Calculated properties

LiCaMg2 (P4/mmm, No. 123), +2.4% (001) biaxial strain by GGA-PBE → a 3.702 Å, unit-cell parameter c 7.778 Å, calculated density 1.490 g cm⁻³, average nearest-neighbor distance 3.170 Å, shortest Ca–neighbor distance in the first coordination shell 3.478 Å, maximum first-shell Ca–neighbour separation r_max 3.889 Å
ordered Sn0.5Ge1.5Pb (I-4m2, No. 119), +1.5% (001) biaxial strain by GGA-PBE → near-Fermi-level density of states (DOS, window half-width ≈ 0.2 eV) 0.165 states/eV per atom, strain energy per atom 2.226 meV per atom, average of the two in-plane principal stresses (tension taken as positive) 0.786 GPa